Computed values

RPBE//r2SCAN+rVV10 gives the reaction Al* + F* + HCOOH(g) → Al(HCOO)* + HF(g) at a top Al atom (originally bonded to 3 O and 3 F) on fluorine-passivated α-Al2O3(0001) with 15.3 fluorine atoms per nm² (1.37 nm² surface cell) (remark: not checked against measurements) a reaction energy of the ligand's uptake of 0.95 eV.
rev-vdW-DF2//r2SCAN+rVV10 predicts that the reaction HfCl2* + F* + HCl(g) → HfCl3* + HF(g) at a top Hf atom (originally bonded to 6 F) on HfF4(100) facet (1.52 nm² surface cell) (remark: not checked against measurements; a state may be metastable) has a reaction energy of the ligand's uptake of 0.59 eV.
rev-vdW-DF2//r2SCAN+rVV10 gives the reaction Al(py)* + pyridine(g) → Al(py)2* (py = pyridine) at a top Al atom (originally bonded to 4 F and 2 O) on AlOF in the amorphous phase (rebuilt surface geometry, in-plane cell area 1.39 nm²) (remark: not checked against measurements; a state may be metastable; crowded by its periodic images; one site of one small amorphous model) a reaction energy of the ligand's uptake of 0.56 eV.
r2SCAN+rVV10 predicts that the reaction InBr* + F* + SiBr4(g) → InBr2* + SiFBr3(g) at a top In atom (originally bonded to 3 O and 3 F) on surface-fluorinated bixbyite In2O3(111) (F coverage: 3.4 atoms/nm²) (1.78 nm² surface cell) (remark: not checked against measurements; a state may be metastable) has a reaction energy of the ligand's uptake of -0.99 eV.
RPBE//r2SCAN+rVV10 predicts that the reaction InI* + F* + HI(g) → InI2* + HF(g) at a top In atom (originally bonded to 6 F) on InF3(01-12) facet (1.17 nm² surface cell) (remark: not checked against measurements; a state may be metastable) has a reaction energy of the ligand's uptake of 0.24 eV.
RPBE//r2SCAN+rVV10 gives the reaction Hf(NMe2)* + Cl* + HNMe2(g) → Hf(NMe2)2* + HCl(g) at a top Hf atom (originally bonded to 4 O and 3 Cl) on chlorine-terminated m-HfO2(-111) with a Cl surface density of 9.2 nm⁻² (1.31 nm² surface cell) (remark: not checked against measurements; includes the strain of a crowded layer; may include a rearrangement of the surface) a reaction energy of the ligand's uptake of 1.30 eV.
RPBE//r2SCAN+rVV10 gives the reaction Zn* + F* + CH4(g) → Zn(CH3)* + HF(g) at a top Zn atom (originally bonded to 5 F) on ZnF2(110) facet (1.65 nm² surface cell) (remark: not checked against measurements) a reaction energy of the ligand's uptake of 1.41 eV.
HSE06-D3(BJ)//r2SCAN+rVV10 predicts that the reaction Ti(HCOO)* + HCOOH(g) → Ti(HCOO)2* + H* (on O) at a top Ti atom (originally bonded to 5 O) on unmodified anatase TiO2(101) (1.55 nm² surface cell) (remark: not checked against measurements; a state may be metastable) has a reaction energy of the ligand's uptake of -0.92 eV.
RPBE//r2SCAN+rVV10 predicts that the reaction Ga* + CH3SH(g) → Ga(SCH3)* + H* (on O) at a top Ga atom (originally bonded to 3 O) on bare (010) face of beta-phase Ga2O3 (1.37 nm² surface cell) (remark: not checked against measurements; the surface is metastable, as it has a lower form) has a reaction energy of the ligand's uptake of -2.26 eV.
RPBE//r2SCAN+rVV10 predicts that the reaction Ni* + PMe3(g) → Ni(PMe3)* at the added Ni atom (originally bonded to 4 Cl) on NiCl2 (10-14) with one NiCl2 unit added (1.44 nm² surface cell) (remark: not checked against measurements; another spin state is close in energy; its electronic state is in doubt) has a reaction energy of the ligand's uptake of -1.28 eV.
r2SCAN+rVV10 predicts that the reaction Hf* + F* + Sn(acac)2(g) → Hf(acac)* + SnF(acac)(g) at a top Hf atom (originally bonded to 6 F) on HfF4 in the amorphous phase (1.39 nm² surface cell) (remark: not checked against measurements; one site of one small amorphous model) has a reaction energy of the ligand's uptake of -1.15 eV.
RPBE//r2SCAN+rVV10 predicts that the reaction La(hfac)* + F* + Hhfac(g) → La(hfac)2* + HF(g) at a top La atom (originally bonded to 9 F) on LaF3(0001) facet (1.33 nm² surface cell) (remark: not checked against measurements; a state may be metastable) has a reaction energy of the ligand's uptake of 1.71 eV.
rev-vdW-DF2//r2SCAN+rVV10 gives the reaction Y* + F* + Hacac(g) → Y(acac)* + HF(g) at a top Y atom (originally bonded to 3 O and 3 F) on surface-fluorinated bixbyite Y2O3(111) (F coverage: 3.1 atoms/nm²) (1.94 nm² surface cell) (remark: not checked against measurements; a state may be metastable) a reaction energy of the ligand's uptake of 0.36 eV.
r2SCAN+rVV10 gives the reaction Sc* + F* + HCl(g) → ScCl* + HF(g) at a top Sc atom (originally bonded to 6 F) on sixfold-coordinated site on ScF3(100) (1.62 nm² surface cell) (remark: not checked against measurements) a reaction energy of the ligand's uptake of 0.04 eV.
RPBE//r2SCAN+rVV10 predicts that the reaction ZrBr* + F* + SiBr4(g) → ZrBr2* + SiFBr3(g) at a top Zr atom (originally bonded to already come out onto the surface, 6.4 Å from its site, and has 6 F) on F-terminated m-ZrO2(-111) (18.0 F nm⁻²) (rebuilt surface geometry, in-plane cell area 1.33 nm²) (remark: not checked against measurements; a state may be metastable; the surface has many rebuilt forms, and lower ones may exist; the surface is metastable, as it has a lower form) has a reaction energy of the ligand's uptake of -0.08 eV.
rev-vdW-DF2//r2SCAN+rVV10 gives the reaction Ga* + F* + HCl(g) → GaCl* + HF(g) at a top Ga atom (originally bonded to 5 F) on GaF3 in the amorphous phase (1.39 nm² surface cell) (remark: not checked against measurements; one site of one small amorphous model) a reaction energy of the ligand's uptake of -0.38 eV.